Q: What does PBEsol give for a neutral Zr vacancy in Zr3TiIn3Se8 (space group R-3m) (30-atom cell)?
A: The electronic DOS in a window of about ±0.4 eV centered on the Fermi energy is 0.347 states/eV per atom.